Relaxed structures from a DFT study of a W vacancy near the interface of amorphous Al2O3 on monolayer WSe2

They can include metastable forms and reference structures, such as a clean host or a free molecule. Learned potentials proposed many of the starting structures, and made any amorphous part.

A periodic cell (Al64H8O100Se32W15, charge +2), relaxed in r2SCAN+rVV10:
219
Lattice="13.1978 0 0 0 11.4296 0 0 0 19.3007" pbc="T T T"
Se 5.578 9.71 1.507
Se 0.516 0.986 1.629
Se 3.807 0.979 1.627
Se 10.437 1.049 1.618
Se 7.175 1.095 1.563
Se 2.137 3.81 1.588
Se 5.418 3.86 1.592
Se 8.748 3.921 1.624
Se 0.499 6.723 1.634
Se 7.045 6.756 1.597
Se 10.383 6.755 1.614
Se 8.819 9.635 1.554
Se 12.039 9.612 1.571
Se 12.045 3.9 1.653
Se 3.738 6.753 1.722
Se 2.202 9.514 1.724
W 5.571 0.116 3.239
W 7.138 8.715 3.203
W 2.124 0.05 3.297
W 8.773 0.092 3.256
W 12.072 0.05 3.29
W 0.506 2.906 3.307
W 3.79 2.91 3.291
W 10.398 2.949 3.295
W 7.099 2.959 3.279
W 2.115 5.646 3.298
W 5.41 5.729 3.277
W 8.723 5.827 3.281
W 12.023 5.797 3.301
W 10.418 8.649 3.275
W 0.414 8.651 3.284
Se 2.21 9.47 4.822
Se 5.453 9.617 4.794
Se 3.839 0.962 4.927
Se 10.411 1.031 4.944
Se 0.493 6.717 4.947
Se 3.731 6.695 4.889
Se 7.031 6.802 4.906
Se 8.754 9.615 4.912
Se 0.504 0.995 4.973
Se 7.153 1.062 4.952
Se 2.143 3.8 5.015
Se 5.431 3.865 4.979
Se 8.734 3.919 4.956
Se 12.04 3.886 4.979
Se 10.371 6.761 4.963
Se 12.022 9.606 4.987
H 1.459 8.341 7.323
H 1.739 11.218 7.252
H 9.597 6.287 7.565
O 12.359 0.545 7.688
H 7.47 8.396 7.806
O 7.005 9.253 7.781
O 9.748 10.226 7.769
O 1.511 10.465 7.817
O 1.444 2.101 7.888
O 9.504 5.412 7.95
O 1.384 7.639 7.985
Al 10.653 0.359 8.119
O 6.906 6.072 8.116
O 4.271 7.453 8.111
O 9.119 1.091 8.225
O 6.625 0.345 8.256
O 11.718 3.216 8.317
O 7.111 3.337 8.315
O 12.083 5.978 8.307
O 12.182 8.936 8.334
O 4.323 1.876 8.393
Al 8.056 10.81 8.38
Al 13.009 2.126 8.463
O 4.433 4.674 8.52
Al 5.359 8.88 8.514
O 4.243 10.237 8.615
Al 13.026 10.534 8.636
Al 5.416 3.237 8.724
Al 12.919 7.357 8.734
Al 10.974 4.715 8.845
Al 7.982 4.918 8.82
Al 5.408 6.25 8.901
Al 5.084 0.348 8.986
Al 2.778 7.283 9.041
Al 2.651 1.952 9.081
Al 8.308 2.302 9.129
Al 10.606 9.382 9.06
Al 2.484 10.215 9.413
O 9.365 3.662 9.54
O 11.387 10.974 9.665
O 2.306 5.795 9.818
O 5.981 7.948 9.84
O 9.794 8.139 9.882
O 2.73 0.425 10.025
O 0.758 10.025 10.053
O 8.39 10.419 10.112
O 13.181 1.673 10.222
Al 3.613 4.568 10.175
O 2.928 8.603 10.237
O 2.488 3.139 10.409
O 5.311 3.316 10.536
O 0.123 7.364 10.488
O 7.747 1.672 10.639
O 4.924 5.854 10.648
O 5.127 0.555 10.728
O 7.623 4.965 10.658
O 10.688 5.457 10.656
Al 1.033 5.92 11.119
Al 8.555 8.901 11.14
Al 11.981 0.676 11.177
O 0.093 4.395 11.273
Al 9.267 4.395 11.251
Al 10.73 7.199 11.302
Al 0.004 9.151 11.412
Al 8.577 0.222 11.46
Al 0.935 2.729 11.518
Al 5.784 7.615 11.526
Al 6.157 1.748 11.557
Al 6.038 4.691 11.593
Al 3.55 0.531 11.677
O 10.261 0.876 11.665
O 11.475 8.809 11.718
O 9.111 7.397 11.992
Al 3.01 8.566 12.035
O 6.928 8.879 12.046
O 10.47 3.419 12.168
Al 11.76 4.665 12.193
O 12.662 10.779 12.263
O 3.62 10.281 12.416
O 1.897 0.957 12.549
O 2.083 6.169 12.461
O 9.1 10.038 12.502
O 7.082 0.38 12.569
O 12.59 1.796 12.646
O 6.628 3.229 12.648
O 6.478 6.296 12.646
O 1.327 8.799 12.576
O 11.7 6.419 12.678
O 4.424 7.731 12.666
O 4.346 1.821 12.802
O 4.552 4.71 13.04
O 1.835 3.411 13.07
O 8.781 5.046 13.132
Al 10.855 9.95 13.093
Al 10.615 1.872 13.243
Al 8.138 6.687 13.184
Al 0.347 0.453 13.493
Al 7.399 9.599 13.635
Al 2.682 5.071 13.711
O 8.764 2.148 13.807
O 12.257 4.236 13.848
Al 5.053 6.409 13.83
Al 2.777 1.907 13.898
Al 5.229 3.156 13.928
Al 7.966 3.707 13.874
O 10.844 0.035 14.068
Al 3.984 10.32 14.146
Al 7.533 0.948 14.153
Al 11.852 7.017 14.311
Al 1.213 8.928 14.314
Al 0.531 3.514 14.38
O 7.936 7.978 14.377
O 11.02 8.641 14.396
O 5.616 9.908 14.645
O 0.527 10.506 14.736
O 3.611 6.147 14.85
O 7.968 10.828 14.815
O 3.362 0.406 14.875
O 0.97 1.82 14.866
O 6.17 1.762 14.944
O 6.601 4.264 14.87
O 2.913 9.051 14.87
O 11.033 2.274 15.003
O 3.698 3.147 14.967
O 1.454 4.876 15.04
O 0.258 7.597 14.978
Al 11.261 4.019 15.347
O 11.163 5.906 15.518
O 5.899 6.894 15.483
Al 10.678 0.605 15.755
O 9.495 4.14 15.999
Al 7.615 7.592 16.122
Al 10.611 8.9 16.138
O 12.86 3.578 16.271
Al 4.44 6.39 16.366
Al 5.808 10.107 16.425
O 9.019 1.164 16.467
Al 3.252 0.485 16.646
O 12.277 0.477 16.586
Al 6.673 4.668 16.57
O 9.461 7.663 16.563
O 9.971 10.43 16.559
Al 0.236 10.532 16.562
Al 8.281 10.872 16.566
Al 6.122 1.728 16.717
Al 0.3 1.811 16.654
Al 3.671 3.453 16.724
Al 0.948 4.799 16.717
Al 9.718 5.893 16.718
Al 3.073 8.92 16.684
Al 0.23 7.768 16.796
O 7.825 5.934 16.929
O 12.195 9.031 16.921
O 7.225 9.176 16.854
O 4.901 4.756 17.014
O 1.389 9.136 17.048
O 4.107 10.352 16.99
O 6.639 0.116 17.11
O 1.546 0.482 17.105
Al 9.01 2.787 17.062
O 4.369 1.836 17.184
O 7.193 3.068 17.285
O 2.1 3.655 17.403
O 3.786 7.561 17.392
O 0.413 6.231 17.515
O 10.573 5.48 18.222
H 11.504 5.748 18.192
O 10.235 2.861 18.326
O 12.813 2.194 18.423
H 11.809 2.378 18.366
H 10.437 3.828 18.446
H 0.009 2.991 18.804

A periodic cell (Al64H8O100Se32W15, charge +3, net moment 1 μB), relaxed in r2SCAN+rVV10:
219
Lattice="13.1978 0 0 0 11.4296 0 0 0 19.3007" pbc="T T T"
Se 0.602 1.087 1.61
Se 7.277 1.09 1.574
Se 10.535 1.08 1.633
Se 2.285 3.865 1.594
Se 5.575 3.857 1.591
Se 8.877 3.939 1.639
Se 0.663 6.789 1.635
Se 7.206 6.765 1.623
Se 10.525 6.789 1.619
Se 8.913 9.657 1.553
Se 12.142 9.663 1.568
Se 3.928 1.036 1.654
Se 12.172 3.957 1.658
Se 2.243 9.687 1.693
Se 3.942 6.762 1.788
Se 5.543 9.628 1.754
W 8.867 0.099 3.278
W 12.19 0.103 3.291
W 2.18 0.194 3.308
W 5.69 0.19 3.292
W 0.637 2.978 3.315
W 3.93 2.965 3.315
W 7.226 2.965 3.304
W 10.526 2.988 3.306
W 2.267 5.685 3.304
W 5.617 5.671 3.31
W 8.883 5.843 3.302
W 12.174 5.855 3.303
W 0.525 8.728 3.273
W 7.338 8.708 3.255
W 10.524 8.689 3.282
Se 2.34 9.594 4.753
Se 5.544 9.599 4.766
Se 10.524 1.064 4.947
Se 3.954 6.712 4.864
Se 0.658 6.793 4.939
Se 3.94 1.016 4.959
Se 0.581 1.088 5.003
Se 7.28 1.072 5.008
Se 2.282 3.868 5.04
Se 5.589 3.854 5.031
Se 8.88 3.934 4.98
Se 12.171 3.95 4.989
Se 7.205 6.796 4.951
Se 10.53 6.798 4.979
Se 8.891 9.641 4.963
Se 12.147 9.656 4.988
H 1.709 11.186 7.25
H 1.41 8.417 7.405
H 9.572 6.322 7.627
O 12.329 0.531 7.679
O 6.958 9.226 7.747
H 7.417 8.365 7.797
O 9.716 10.22 7.768
O 1.475 10.425 7.801
O 1.412 2.087 7.873
O 9.472 5.421 7.944
O 1.348 7.638 7.98
Al 10.621 0.354 8.13
O 6.867 6.057 8.092
O 4.235 7.437 8.101
O 6.578 0.311 8.213
O 9.082 1.084 8.209
O 11.681 3.205 8.29
O 7.082 3.325 8.303
O 12.055 5.964 8.286
O 12.145 8.924 8.329
O 4.292 1.864 8.379
Al 8.022 10.8 8.376
Al 12.976 2.117 8.458
O 4.401 4.659 8.506
Al 5.319 8.864 8.516
O 4.203 10.221 8.6
Al 12.989 10.521 8.636
Al 5.386 3.223 8.723
Al 12.884 7.343 8.733
Al 10.944 4.706 8.839
Al 7.95 4.912 8.813
Al 5.374 6.234 8.893
Al 5.048 0.333 8.973
Al 2.741 7.268 9.037
Al 2.619 1.94 9.073
Al 8.284 2.299 9.125
Al 10.572 9.372 9.064
Al 2.451 10.197 9.415
O 9.339 3.658 9.529
O 11.354 10.966 9.662
O 2.267 5.778 9.806
O 5.954 7.93 9.83
O 9.753 8.124 9.87
O 2.695 0.411 10.011
O 0.725 10.012 10.047
O 8.351 10.406 10.102
O 13.145 1.664 10.212
Al 3.576 4.554 10.166
O 2.896 8.586 10.233
O 2.453 3.126 10.399
O 5.275 3.305 10.528
O 0.083 7.349 10.486
O 7.706 1.654 10.619
O 7.588 4.955 10.645
O 10.66 5.45 10.645
O 4.886 5.841 10.636
O 5.093 0.539 10.713
Al 0.999 5.908 11.115
Al 8.519 8.888 11.135
Al 11.947 0.671 11.178
Al 9.236 4.393 11.247
O 0.061 4.383 11.271
Al 10.697 7.188 11.299
Al 13.165 9.142 11.41
Al 8.541 0.21 11.455
Al 6.119 1.734 11.55
Al 0.904 2.715 11.517
Al 5.75 7.606 11.521
Al 6.002 4.681 11.587
Al 3.514 0.516 11.668
O 10.223 0.87 11.656
O 11.435 8.802 11.705
O 9.077 7.385 11.986
Al 2.969 8.538 12.035
O 6.892 8.869 12.038
O 10.438 3.411 12.161
Al 11.73 4.653 12.193
O 12.628 10.769 12.258
O 3.578 10.265 12.405
O 1.861 0.953 12.536
O 2.057 6.167 12.451
O 9.063 10.029 12.493
O 7.047 0.373 12.559
O 12.555 1.787 12.639
O 6.594 3.217 12.637
O 6.446 6.284 12.637
O 1.287 8.785 12.572
O 11.664 6.407 12.677
O 4.393 7.719 12.663
O 4.315 1.807 12.79
O 4.52 4.699 13.034
O 1.804 3.405 13.065
O 8.747 5.035 13.122
Al 10.817 9.939 13.088
Al 10.578 1.864 13.239
Al 8.105 6.677 13.18
Al 0.313 0.443 13.488
Al 7.359 9.587 13.63
Al 2.65 5.065 13.705
O 8.73 2.139 13.804
O 12.225 4.227 13.849
Al 5.023 6.397 13.827
Al 2.746 1.897 13.888
Al 5.195 3.145 13.921
Al 7.927 3.694 13.856
O 10.805 0.026 14.06
Al 7.497 0.938 14.145
Al 3.946 10.306 14.134
Al 11.818 7.004 14.312
Al 1.176 8.915 14.31
Al 0.502 3.506 14.376
O 7.901 7.968 14.373
O 10.986 8.629 14.39
O 5.58 9.896 14.634
O 0.492 10.495 14.732
O 3.58 6.137 14.846
O 7.928 10.819 14.809
O 3.325 0.393 14.864
O 0.933 1.808 14.858
O 6.135 1.75 14.937
O 6.571 4.252 14.862
O 2.876 9.038 14.864
O 11.001 2.264 15.002
O 3.664 3.134 14.962
O 1.423 4.867 15.038
O 0.224 7.584 14.978
Al 11.23 4.009 15.349
O 11.135 5.897 15.527
O 5.869 6.88 15.482
Al 10.641 0.592 15.748
O 9.475 4.132 16.017
Al 7.581 7.58 16.119
Al 10.576 8.887 16.133
O 12.832 3.566 16.276
Al 4.407 6.38 16.363
Al 5.772 10.099 16.411
O 8.987 1.153 16.469
Al 3.214 0.475 16.634
O 12.238 0.459 16.583
Al 0.255 1.792 16.64
Al 6.642 4.659 16.562
O 9.426 7.652 16.565
O 9.933 10.417 16.554
Al 0.199 10.516 16.556
Al 8.246 10.862 16.558
Al 6.085 1.718 16.708
Al 3.637 3.445 16.718
Al 0.919 4.794 16.716
Al 9.687 5.883 16.726
Al 3.038 8.907 16.677
Al 0.194 7.755 16.795
O 7.792 5.923 16.934
O 12.159 9.019 16.922
O 7.185 9.165 16.853
O 4.871 4.745 17.013
O 4.072 10.341 16.985
O 6.602 0.106 17.11
O 1.509 0.475 17.102
Al 8.974 2.776 17.063
O 1.354 9.123 17.051
O 4.332 1.825 17.18
O 7.157 3.057 17.283
O 2.078 3.667 17.418
O 3.753 7.55 17.393
O 0.374 6.221 17.523
O 10.537 5.483 18.246
H 11.472 5.736 18.191
O 10.185 2.85 18.347
O 12.765 2.183 18.423
H 11.76 2.359 18.36
H 10.393 3.817 18.455
H 13.147 3.007 18.753

A periodic cell (Al64H8O100Se32W15, charge +3, net moment 1 μB), relaxed in r2SCAN+rVV10:
219
Lattice="13.1978 0 0 0 11.4296 0 0 0 19.3007" pbc="T T T"
Se 8.842 9.696 1.542
Se 12.068 9.685 1.55
Se 0.532 1.083 1.599
Se 3.846 1.061 1.637
Se 7.209 1.144 1.554
Se 10.465 1.108 1.617
Se 2.185 3.876 1.565
Se 5.477 3.901 1.571
Se 8.791 3.978 1.616
Se 12.084 3.97 1.638
Se 0.553 6.803 1.615
Se 7.102 6.815 1.6
Se 10.427 6.819 1.599
Se 3.808 6.778 1.742
Se 5.52 9.72 1.676
Se 2.227 9.635 1.76
W 7.238 8.762 3.231
W 8.796 0.144 3.262
W 12.117 0.117 3.281
W 2.115 0.205 3.3
W 5.624 0.236 3.269
W 0.55 2.986 3.296
W 3.836 2.996 3.292
W 7.138 3.014 3.28
W 10.44 3.015 3.287
W 2.147 5.688 3.281
W 5.498 5.731 3.276
W 8.781 5.883 3.278
W 12.072 5.871 3.283
W 0.42 8.733 3.267
W 10.451 8.719 3.267
Se 2.272 9.584 4.737
Se 3.806 6.763 4.817
Se 5.494 9.68 4.774
Se 3.865 1.051 4.941
Se 10.451 1.095 4.934
Se 0.547 6.8 4.927
Se 7.093 6.845 4.92
Se 8.809 9.68 4.939
Se 0.511 1.097 4.991
Se 7.206 1.129 4.987
Se 2.185 3.881 5.023
Se 5.488 3.911 4.999
Se 8.786 3.975 4.956
Se 12.081 3.967 4.97
Se 10.428 6.824 4.957
Se 12.064 9.677 4.987
H 1.835 11.034 7.264
H 1.443 8.427 7.455
H 9.616 6.28 7.582
O 12.38 0.478 7.67
H 7.47 8.299 7.808
O 7.011 9.16 7.76
O 9.763 10.178 7.754
O 1.548 10.317 7.846
O 1.451 2.042 7.851
O 9.513 5.385 7.914
O 1.377 7.577 7.927
Al 10.668 0.311 8.116
O 6.901 6.021 8.066
O 4.283 7.376 8.074
O 6.606 0.243 8.184
O 9.126 1.042 8.191
O 4.333 1.796 8.348
O 11.721 3.158 8.277
O 7.134 3.281 8.266
O 12.097 5.915 8.262
O 12.197 8.891 8.322
Al 13.019 2.072 8.442
O 4.45 4.591 8.447
Al 8.062 10.752 8.358
Al 5.372 8.794 8.517
Al 13.053 10.482 8.645
Al 5.437 3.155 8.676
Al 12.919 7.301 8.703
O 4.25 10.131 8.676
Al 10.978 4.663 8.815
Al 7.987 4.878 8.779
Al 5.412 6.174 8.881
Al 5.086 0.268 8.97
Al 2.659 1.863 9.045
Al 2.772 7.174 8.968
Al 8.341 2.27 9.099
Al 10.621 9.337 9.051
O 9.383 3.636 9.506
Al 2.514 10.091 9.526
O 2.275 5.676 9.728
O 11.397 10.93 9.655
O 5.986 7.853 9.837
O 9.792 8.097 9.856
O 2.736 0.354 9.998
Al 3.615 4.469 10.091
O 0.763 9.963 10.074
O 8.389 10.384 10.087
O 13.184 1.616 10.196
O 2.88 8.403 10.255
O 2.496 3.059 10.368
O 5.325 3.265 10.483
O 0.105 7.287 10.46
O 7.754 1.636 10.592
O 7.618 4.929 10.609
O 10.698 5.428 10.63
O 4.86 5.769 10.598
O 5.142 0.536 10.693
Al 1.01 5.83 11.017
Al 8.563 8.879 11.128
Al 11.973 0.646 11.163
Al 9.264 4.377 11.223
O 0.099 4.332 11.261
Al 10.732 7.169 11.283
Al 8.576 0.192 11.438
Al 13.186 9.125 11.428
Al 6.165 1.728 11.513
Al 0.966 2.639 11.508
Al 6.024 4.668 11.542
Al 5.768 7.657 11.539
O 10.255 0.853 11.639
Al 3.565 0.486 11.654
O 11.462 8.785 11.693
O 9.113 7.377 11.975
Al 2.809 7.972 12.031
O 6.926 8.889 12.025
O 10.461 3.396 12.14
Al 11.755 4.634 12.169
O 2.149 6.225 12.336
O 12.653 10.752 12.262
O 3.593 10.29 12.359
O 7.085 0.373 12.539
O 1.859 1.009 12.486
O 9.101 10.023 12.479
O 12.567 1.772 12.623
O 6.623 3.215 12.605
O 6.477 6.283 12.592
O 1.282 8.716 12.586
O 11.703 6.393 12.661
O 4.418 7.681 12.684
O 4.337 1.821 12.767
O 1.848 3.442 13.033
O 4.547 4.691 13.01
O 8.774 5.027 13.093
Al 10.846 9.938 13.078
Al 10.609 1.855 13.223
Al 8.133 6.668 13.157
Al 0.335 0.452 13.476
Al 7.366 9.587 13.627
Al 2.716 5.036 13.677
O 8.759 2.14 13.789
Al 7.95 3.691 13.828
O 12.249 4.214 13.822
Al 5.091 6.36 13.824
Al 2.783 1.887 13.862
Al 5.221 3.127 13.886
Al 3.959 10.261 14.045
O 10.829 0.025 14.053
Al 7.527 0.938 14.123
Al 0.537 3.523 14.346
Al 11.852 7.009 14.294
Al 1.203 8.941 14.312
O 7.916 7.958 14.352
O 11.017 8.63 14.377
O 5.602 9.88 14.599
O 0.521 10.517 14.724
O 3.35 0.373 14.822
O 0.971 1.826 14.827
O 6.593 4.267 14.826
O 3.617 6.127 14.813
O 7.952 10.82 14.795
O 6.165 1.759 14.909
O 3.686 3.144 14.931
O 2.898 9.025 14.861
O 11.029 2.264 14.988
O 1.442 4.912 14.979
O 0.251 7.601 14.974
Al 11.259 4.01 15.324
O 11.168 5.898 15.504
O 5.9 6.863 15.476
Al 10.669 0.598 15.739
O 9.508 4.137 15.998
Al 7.615 7.582 16.105
Al 10.607 8.896 16.119
O 12.873 3.584 16.237
Al 4.424 6.379 16.344
Al 5.795 10.104 16.373
O 9.014 1.158 16.457
Al 6.667 4.671 16.53
O 9.458 7.657 16.544
O 9.96 10.423 16.542
Al 8.271 10.867 16.544
Al 3.247 0.469 16.589
O 12.27 0.48 16.574
Al 0.294 1.814 16.616
Al 0.231 10.537 16.551
Al 6.113 1.723 16.681
Al 3.669 3.445 16.69
Al 0.953 4.822 16.67
Al 9.722 5.887 16.705
Al 3.065 8.915 16.664
Al 0.224 7.775 16.787
O 7.207 9.168 16.826
O 7.827 5.924 16.914
O 12.188 9.037 16.912
Al 9 2.784 17.044
O 4.896 4.745 16.988
O 1.382 9.144 17.049
O 4.103 10.343 16.97
O 6.626 0.11 17.08
O 1.543 0.493 17.076
O 4.359 1.826 17.143
O 7.182 3.067 17.25
O 2.104 3.686 17.366
O 3.762 7.543 17.372
O 0.409 6.234 17.501
O 10.572 5.496 18.228
H 11.508 5.745 18.173
H 11.796 2.386 18.338
O 10.204 2.865 18.334
O 12.802 2.224 18.396
H 10.411 3.832 18.443
H 13.176 3.056 18.717

A periodic cell (Al64H8O100Se32W15, charge +4), relaxed in r2SCAN+rVV10:
219
Lattice="13.1978 0 0 0 11.4296 0 0 0 19.3007" pbc="T T T"
Se 0.52 1.166 1.633
Se 7.208 1.193 1.587
Se 10.459 1.163 1.645
Se 2.197 3.942 1.572
Se 5.491 3.947 1.575
Se 8.799 4.025 1.646
Se 0.561 6.878 1.634
Se 7.129 6.872 1.623
Se 10.436 6.875 1.627
Se 8.839 9.754 1.569
Se 12.065 9.752 1.576
Se 3.848 1.135 1.693
Se 12.085 4.029 1.663
Se 5.5 9.77 1.747
Se 2.192 9.757 1.756
Se 3.84 6.975 2.09
W 8.796 0.195 3.297
W 12.108 0.18 3.312
W 2.09 0.288 3.34
W 5.636 0.304 3.317
W 0.557 3.073 3.332
W 3.845 3.094 3.335
W 7.14 3.074 3.317
W 10.444 3.071 3.318
W 2.058 5.674 3.325
W 5.636 5.688 3.325
W 8.794 5.933 3.312
W 12.084 5.933 3.31
W 0.425 8.806 3.291
W 7.261 8.812 3.271
W 10.45 8.781 3.297
Se 3.845 6.966 4.564
Se 2.242 9.697 4.795
Se 5.498 9.745 4.817
Se 3.862 1.124 4.971
Se 0.49 1.179 5.028
Se 7.216 1.184 5.036
Se 10.45 1.152 4.97
Se 8.8 4.024 4.994
Se 12.08 4.032 5.006
Se 0.544 6.878 4.969
Se 7.127 6.901 4.978
Se 10.442 6.882 4.986
Se 8.816 9.737 4.982
Se 12.066 9.741 5.017
Se 2.189 3.945 5.098
Se 5.508 3.954 5.081
H 1.826 11.025 7.287
H 1.43 8.452 7.5
H 9.609 6.305 7.639
O 12.368 0.477 7.688
H 7.46 8.28 7.846
O 7.003 9.141 7.773
O 9.755 10.171 7.77
O 1.442 2.039 7.86
O 9.504 5.394 7.927
O 1.368 7.582 7.937
O 1.534 10.312 7.87
Al 10.658 0.303 8.142
O 6.887 6.012 8.064
O 4.269 7.362 8.059
O 6.592 0.223 8.177
O 9.115 1.037 8.198
O 11.719 3.166 8.277
O 7.128 3.274 8.272
O 12.086 5.918 8.258
O 12.189 8.89 8.336
O 4.326 1.786 8.356
O 4.441 4.578 8.45
Al 8.053 10.741 8.373
Al 13.01 2.071 8.459
Al 5.357 8.785 8.523
Al 5.43 3.144 8.693
Al 12.911 7.3 8.718
O 4.236 10.121 8.683
Al 13.042 10.481 8.67
Al 10.971 4.667 8.828
Al 7.978 4.874 8.79
Al 5.399 6.165 8.89
Al 5.075 0.256 8.979
Al 2.762 7.168 8.977
Al 2.651 1.854 9.056
Al 8.337 2.267 9.112
Al 10.614 9.329 9.069
O 9.377 3.635 9.515
Al 2.505 10.083 9.548
O 2.261 5.668 9.73
O 11.387 10.924 9.674
O 5.959 7.838 9.843
O 9.783 8.087 9.87
O 2.728 0.348 10.011
Al 3.6 4.461 10.096
O 0.754 9.957 10.096
O 8.381 10.376 10.099
O 13.173 1.612 10.21
O 2.874 8.393 10.265
O 2.485 3.052 10.376
O 5.316 3.255 10.494
O 0.091 7.278 10.474
O 7.742 1.626 10.596
O 7.606 4.926 10.615
O 10.694 5.424 10.641
O 4.844 5.756 10.603
O 5.135 0.525 10.701
Al 1.002 5.823 11.028
Al 8.56 8.873 11.145
Al 11.965 0.641 11.182
Al 9.254 4.379 11.235
O 0.091 4.325 11.275
Al 10.727 7.162 11.301
Al 8.565 0.185 11.45
Al 13.177 9.118 11.449
Al 6.153 1.721 11.523
Al 0.962 2.633 11.521
Al 6.01 4.663 11.553
Al 5.759 7.656 11.552
Al 3.558 0.477 11.667
O 10.243 0.852 11.65
O 11.453 8.777 11.71
O 9.108 7.37 11.991
Al 2.801 7.965 12.045
O 6.92 8.885 12.034
O 10.451 3.39 12.149
Al 11.748 4.628 12.182
O 2.143 6.217 12.344
O 12.64 10.746 12.282
O 3.582 10.281 12.372
O 1.848 1.003 12.499
O 9.095 10.021 12.492
O 7.077 0.372 12.55
O 12.553 1.766 12.642
O 6.613 3.208 12.614
O 6.467 6.277 12.6
O 1.274 8.707 12.604
O 11.695 6.383 12.682
O 4.41 7.675 12.697
O 4.329 1.812 12.777
O 1.84 3.435 13.045
O 4.539 4.685 13.022
O 8.766 5.018 13.101
Al 10.838 9.933 13.095
Al 10.597 1.848 13.23
Al 8.123 6.661 13.171
Al 0.328 0.445 13.492
Al 7.354 9.58 13.644
Al 2.707 5.03 13.688
O 8.753 2.136 13.809
Al 7.934 3.684 13.831
O 12.233 4.199 13.838
Al 5.083 6.353 13.838
Al 2.776 1.879 13.874
Al 5.21 3.121 13.897
O 10.818 0.026 14.069
Al 7.516 0.933 14.136
Al 3.949 10.252 14.058
Al 11.844 7.008 14.312
Al 1.197 8.934 14.33
Al 0.53 3.515 14.357
O 7.905 7.95 14.366
O 11.009 8.628 14.395
O 5.595 9.875 14.611
O 0.512 10.51 14.741
O 3.34 0.365 14.835
O 0.96 1.82 14.843
O 6.586 4.264 14.837
O 3.607 6.12 14.826
O 7.945 10.817 14.808
O 6.156 1.756 14.921
O 3.675 3.138 14.942
O 2.892 9.016 14.879
O 11.005 2.266 15.002
O 1.428 4.906 14.991
O 0.242 7.595 14.994
Al 11.251 4.016 15.347
O 11.163 5.897 15.529
O 5.89 6.853 15.494
Al 10.657 0.586 15.761
O 9.515 4.132 16.039
Al 7.605 7.577 16.12
Al 10.598 8.89 16.137
O 12.86 3.577 16.254
Al 4.411 6.372 16.359
Al 5.786 10.101 16.386
O 9.011 1.157 16.482
Al 6.654 4.67 16.54
Al 3.237 0.46 16.603
O 12.261 0.481 16.589
Al 0.29 1.809 16.633
O 9.448 7.653 16.564
O 9.95 10.418 16.558
Al 0.222 10.532 16.567
Al 8.26 10.863 16.558
Al 6.1 1.72 16.693
Al 3.656 3.438 16.701
Al 0.941 4.82 16.682
Al 9.714 5.886 16.734
Al 3.057 8.906 16.683
Al 0.214 7.771 16.806
O 7.199 9.165 16.841
O 7.819 5.918 16.934
O 12.178 9.034 16.933
O 4.883 4.739 17.004
O 4.095 10.335 16.985
O 6.617 0.108 17.094
O 1.534 0.489 17.095
Al 8.984 2.782 17.075
O 1.374 9.139 17.068
O 4.346 1.82 17.157
O 7.167 3.065 17.266
O 2.091 3.682 17.382
O 3.747 7.53 17.399
O 0.398 6.228 17.524
H 11.498 5.751 18.203
O 10.561 5.508 18.269
O 12.785 2.232 18.419
H 11.779 2.385 18.358
O 10.17 2.87 18.385
H 10.384 3.836 18.48
H 13.15 3.08 18.709
